Q: What does r2SCAN+rVV10 with HSE06 band edges give for P63/mmc BaAgSb(10-10) on F-43m GaSb(110)?
A: The VBM of BaAgSb relative to GaSb is 0.509 eV and the CBM of BaAgSb relative to GaSb is 0.250 eV.

Q: What does r2SCAN+rVV10 with HSE06 band edges give for hexagonal BaAgP(10-10) covered by TiO2(100) [P42/mnm]?
A: The VBM of TiO2 relative to BaAgP is -3.14 eV and the CBM of TiO2 relative to BaAgP is -0.495 eV.

Q: What does r2SCAN+rVV10 with HSE06 band edges give for rhombohedral InBO3(10-11) covered by rhombohedral RbHoS2(10-14) (remark: 4f levels left out)?
A: The VBM of RbHoS2 relative to InBO3 is 2.26 eV and the CBM of RbHoS2 relative to InBO3 is 0.651 eV.

Q: What does r2SCAN+rVV10 with HSE06 band edges give for cubic GaP(100) covered by hexagonal ZnO(11-20)?
A: The VBM of ZnO relative to GaP is -1.46 eV and the CBM of ZnO relative to GaP is -1.15 eV.

Task: estimate the r2SCAN+rVV10 with HSE06 band edges result for cubic GaAs(110) covered by monoclinic ZrS3(001).
Answer: VBM of ZrS3 relative to GaAs -1.23 eV and CBM of ZrS3 relative to GaAs -0.569 eV

Task: estimate the r2SCAN+rVV10 with HSE06 band edges result for rhombohedral Al2O3(01-12) covered by orthorhombic Ag2BaSnS4(001).
Answer: VBM of Ag2BaSnS4 relative to Al2O3 3.42 eV and CBM of Ag2BaSnS4 relative to Al2O3 -3.45 eV

Q: What does r2SCAN+rVV10 with HSE06 band edges give for tetragonal MgF2(110) covered by trigonal TiS2(0001)?
A: The VBM of TiS2 relative to MgF2 is 5.11 eV and the CBM of TiS2 relative to MgF2 is -3.91 eV.

Task: estimate the r2SCAN+rVV10 with HSE06 band edges result for orthorhombic InGaN2(100) [wurtzite (11-20)] covered by cubic AlP(110).
Answer: VBM of AlP relative to InGaN2 0.597 eV and CBM of AlP relative to InGaN2 1.27 eV

Q: What does r2SCAN+rVV10 with HSE06 band edges give for F-43m BeTe(100) on I4/mmm BaO2(001)?
A: The VBM of BeTe relative to BaO2 is 2.12 eV and the CBM of BeTe relative to BaO2 is 0.648 eV.

Task: estimate the r2SCAN+rVV10 with HSE06 band edges result for palmierite-type Ba3P2O8(0001) covered by rhombohedral MgTiO3(0001), fit 2.
Answer: VBM of MgTiO3 relative to Ba3P2O8 -0.348 eV and CBM of MgTiO3 relative to Ba3P2O8 -2.14 eV

Q: What does r2SCAN+rVV10 with HSE06 band edges give for P4/nmm LaOBr(001) on P4mm BaTiO3(100)?
A: The VBM of LaOBr relative to BaTiO3 is -1.08 eV and the CBM of LaOBr relative to BaTiO3 is 0.657 eV.

Q: What does r2SCAN+rVV10 with HSE06 band edges give for cubic InP(111)A covered by orthorhombic TlAgTe(001), fit 2?
A: The VBM of TlAgTe relative to InP is 0.547 eV and the CBM of TlAgTe relative to InP is 0.0447 eV.

Q: What does r2SCAN+rVV10 with HSE06 band edges give for rhombohedral CuInO2(11-20) covered by cubic GaAs(110)?
A: The VBM of GaAs relative to CuInO2 is 0.747 eV and the CBM of GaAs relative to CuInO2 is 0.366 eV.

Task: estimate the r2SCAN+rVV10 with HSE06 band edges result for cubic AlAs(110) covered by rhombohedral MnTiO3(01-12).
Answer: VBM of MnTiO3 relative to AlAs -2.28 eV and CBM of MnTiO3 relative to AlAs -0.907 eV

Task: estimate the r2SCAN+rVV10 with HSE06 band edges result for matlockite-type BaHCl(001) covered by cubic BaTe(100).
Answer: VBM of BaTe relative to BaHCl 1.89 eV and CBM of BaTe relative to BaHCl -0.501 eV

Task: estimate the r2SCAN+rVV10 with HSE06 band edges result for R-3m GeSb2Te4(0001) on C2221 Y3TaO7(110).
Answer: VBM of GeSb2Te4 relative to Y3TaO7 2.94 eV and CBM of GeSb2Te4 relative to Y3TaO7 -1.90 eV

Task: estimate the r2SCAN+rVV10 with HSE06 band edges result for cubic Ge(110) covered by tetragonal Cu2S(100), fit 3.
Answer: VBM of Cu2S relative to Ge -0.765 eV and CBM of Cu2S relative to Ge -0.119 eV

Q: What does r2SCAN+rVV10 with HSE06 band edges give for P-4m2 InGaSb2(100) [zincblende (110)] on I41/amd HfSiO4(101)?
A: The VBM of InGaSb2 relative to HfSiO4 is 3.59 eV and the CBM of InGaSb2 relative to HfSiO4 is -3.59 eV.

Task: estimate the r2SCAN+rVV10 with HSE06 band edges result for tetragonal AlGaAs2(100) [zincblende (110)] covered by tetragonal InGaAs2(100) [zincblende (110)].
Answer: VBM of InGaAs2 relative to AlGaAs2 0.430 eV and CBM of InGaAs2 relative to AlGaAs2 -0.761 eV

Q: What does r2SCAN+rVV10 with HSE06 band edges give for cubic SrSe(100) covered by monoclinic As2Se3(010)?
A: The VBM of As2Se3 relative to SrSe is -0.376 eV and the CBM of As2Se3 relative to SrSe is -1.35 eV.

Q: What does r2SCAN+rVV10 with HSE06 band edges give for R3c BiFeO3(11-20) on F-43m AlSb(110)?
A: The VBM of BiFeO3 relative to AlSb is -2.26 eV and the CBM of BiFeO3 relative to AlSb is -0.432 eV.

Task: estimate the r2SCAN+rVV10 with HSE06 band edges result for orthorhombic Ba3P4(010) covered by cubic Mg2Ge(111).
Answer: VBM of Mg2Ge relative to Ba3P4 0.797 eV and CBM of Mg2Ge relative to Ba3P4 0.148 eV

Q: What does r2SCAN+rVV10 with HSE06 band edges give for R-3m SnSb2Te4(0001) on Fd-3m Si(111)?
A: The VBM of SnSb2Te4 relative to Si is 0.356 eV and the CBM of SnSb2Te4 relative to Si is -0.542 eV.

Q: What does r2SCAN+rVV10 with HSE06 band edges give for NaCl-type LiI(110) covered by B3 AlSb(110), fit 3?
A: The VBM of AlSb relative to LiI is 2.23 eV and the CBM of AlSb relative to LiI is -1.18 eV.